Simulation summary

1. alpha-aluminum oxide, Mo_Al center: DD-RSH-CAM zero-phonon transition energy for electron capture by the q = +1 defect 5.57 eV, Franck–Condon shift for electron capture at charge +1 1.18 eV, mean energy of the phonons coupled to electron capture by a center of charge +1 100 meV, HR factor S, lower limit (e⁻ capture, charge state +1) 11.8, classical NMP barrier (e⁻ capture, initial charge state +1) 4.06 eV, PL band maximum ħω_max for radiative capture of a CBM electron in charge state +1 4.38 eV
2. tantalum trialuminide (Al3Ta) in I4/mmm, Al_Ta–V_Ta defect complex, D0₂₂ phase: PBEsol (remark: not checked against measurements) Eb for Ta vacancy and Al on Ta's site (isolated defects minus complex) 0.13 eV